crystal	system	theory	remark	result
F- and NH-containing amorphous Si₃N₄ after atomic rearrangement	one impact of a neutral 25 eV Br atom, vertical incidence, aimed 0.1 Å from the highest Si, line passing 0.69 Å from an F at z = +0.6 Å and 0.10 Å from an Si at z = −0.8 Å (z up from the top), slab 0 K, depth below the host's top atom, negative above	r2SCAN molecular dynamics	one trajectory, not a mean; a learned potential made the glass	projectile kinetic energy at 46.8 fs 10.25 eV; projectile kinetic energy at 62.8 fs 3.47 eV; projectile kinetic energy at 103.3 fs 0.29 eV; projectile kinetic energy at 144.4 fs 0.23 eV; projectile kinetic energy at 185.3 fs 0.58 eV; projectile kinetic energy at 225.3 fs 0.66 eV
Si(100)-2×1 fully covered by F-Si-Si-F dimers	one impact of a neutral 25 eV F atom, incident along the surface normal, on a trajectory passing 1.31 Å from the Si atom 2.5 Å below the top and 0.63 Å from the Si atom 3.9 Å below the top, substrate at 0 K, depth measured down from the topmost host atom, negative above it	r2SCAN molecular dynamics	one trajectory, not a mean	projectile kinetic energy at 23.9 fs 27.26 eV; projectile kinetic energy at 27.7 fs 26.97 eV; projectile kinetic energy at 41.4 fs 5.68 eV; projectile kinetic energy at 58.6 fs 1.18 eV; projectile kinetic energy at 213.6 fs 0.17 eV; projectile kinetic energy at 344.8 fs 0.06 eV